Computed values

| Formula | Space group | Theory | Average volume per atom [Å³ per atom] |
|---|---|---|---|
| Ag₂GeSeTe₂ | Cmc2₁ | hybrid DFT (HSE06) | 30 |
| ZrNbAl intermetallic | P6₃/mmc | HSEsol | 18 |